{"compound": "ordered Hf0.75Ti0.25N", "space_group": "#221", "system": "(001) in-plane biaxial strain of +1.5%", "method": "optB88-vdW", "average DOS within approximately ±0.2 eV of the Fermi level [states/eV per atom]": 0.404}
{"compound": "ordered AgGaSe1.5Te0.5", "space_group": "#156", "method": "PET-OMAD-S (machine-learned potential)", "remark": "doubtful: it includes the strain energy of another functional's geometry", "formation enthalpy [eV per atom]": 0.01}
{"compound": "In", "space_group": "Fm-3m", "method": "LDA+SOC", "average DOS within approximately ±0.2 eV of the Fermi level [states/eV per atom]": 0.415, "average electron speed at the Fermi level [10⁵ m/s]": 15.04}
{"compound": "PbRu2SnO6", "space_group": "#123", "method": "r2SCAN meta-GGA", "remark": "doubtful", "total density of states (TDOS) at EF [states/eV per atom]": 0.279, "maximum spin magnetic moment on a single atom [μ_B]": 1.083}